| Compound | Symmetry | Case | Method | Computed smallest direct gap [eV] |
|---|---|---|---|---|
| Cd2HgTe3 (100) surface | Pmn21 | 4.6 Å thick film | DFT-HSE06 | 2.433 |
| PbSn5Te6 (010) surface | C2/m | 13.4 Å thick film | DFT-HSE06 | 0.836 |